Computed values

Crystal	Symmetry	Case	Theory	Remark	Result
YAlC	Cmcm, #63	(110)-oriented surface, 16.2 Å film	GGA-PBEsol	-	surface energy 2.23 J/m2
Nb$_{6}$C$_{5}$N	P-31m, #162	neutral C interstitial (C$_{i}$), 36-atom cell, from the pure elements	optB88-vdW	doubtful: it includes the strain energy of another functional's geometry	formation energy 4.05 eV
GaNbO4	I-4	Mo substituting for Nb, 1 in 4	GGA-PBEsol	-	net spin moment of the cell 1 μB
InGa$_{2}$BAs$_{4}$	Cm, #8	-	mBEEF	doubtful: it includes the strain energy of another functional's geometry	formation energy -0.16 eV/atom
Nb$_{2}$MoCo	Fm-3m, #225	(110)-oriented surface, 8.8 Å film	rev-vdW-DF2	-	work function 4.70 eV
PdCu$_{3}$	-	(100) slab, about 7 Å thick	SG4	-	work function 4.62 eV
Mn5Si3-type Y$_{5}$Si$_{3}$	-	Pd on the Y site (PdY) (8-fold site), 10% Pd	SG4	-	density of states within about 0.4 eV of the Fermi level 0.680 states/eV per atom
Sr$_{2}$MgCu$_{3}$As$_{4}$	C222, #21	-	r²SCAN	-	lattice constant a 6.127 Å; lattice constant b 6.159 Å; lattice constant c 10.41 Å